Computed values

GGA-PBEsol run on Ni2 Rh1 Sc3(110) slab in No. 123, 8.9 Å thick finished: γ_surf = 1.54 J/m^2
MACE-MPA-0 (machine-learned potential) run on Co1 Fe1 Mn2(100) slab in No. 139, 6.9 Å thick finished: γ_surf = 2.43 J/m^2
r2SCAN+rVV10 run on CuAlSe2 in R3m, (11-20) surface, 9.9 Å film finished: γ_surf = 0.42 J/m^2
r2SCAN+rVV10 run on ZrIrAs in Imm2, (100) surface, 4.1 Å film (remark: doubtful: it includes the strain energy of another functional's geometry) finished: γ_surf = 1.92 J/m^2
LAK run on BaSnF6 (barium hexafluorostannate) in No. 225, (001) facet, 13.6 Å thick (remark: doubtful: it includes the strain energy of another functional's geometry) finished: γ_surf = 0.28 J/m^2
GGA-PBEsol run on Br2 Cl1 Cs3(10-10) slab in No. 164, 17.4 Å thick finished: γ_surf = 0.23 J/m^2
LDA run on HfPdSi2 in Pmc21, (010) surface, 7.0 Å film (remark: doubtful: it includes the strain energy of another functional's geometry) finished: γ_surf = 2.86 J/m^2
r2SCAN+D3(BJ)+SOC run on Cd1 Hg1 Te5 Zn3(010) slab in No. 8, 6.6 Å thick (remark: doubtful: it includes the strain energy of another functional's geometry) finished: γ_surf = 0.40 J/m^2